Ga6SbPTe4 (C2/m) / DFT-PBE / a: 13.67 angstrom / unit-cell edge length b: 4.052 angstrom / cell parameter along the c axis: 11.48 angstrom / D_calc: 6.204 g cm⁻³ / mean nearest-neighbor separation: 2.773 angstrom / lattice parameter β (conventional cell): 114.5 degrees
ordered InP0.5As0.25Sb0.25 (P-42m) / AM05 / computed band-gap energy: 0.0 eV